Computed values

At the r2SCAN molecular dynamics level, the recoil ejection of TiO from the surface of initially bare TiN(100), then modified (N replaced by 2 O: 8.4 per nm²) (kick along the outward normal to the group TiO as a whole with ligands that it shared with its neighbours, which has 3 Ti-O and 1 O-Ti bonds to the surface and whose Ti lies 0.61 Å below the highest atom, 0.71 nm² cell at 0 K, one trajectory after a recoil of 13.89 eV) shows a rise of the TiO (at 93.9 fs) of 3.52 Å, a rise of the TiO (at 127.59 fs) of 4.02 Å and a rise of the TiO (at 172.5 fs) of 4.52 Å.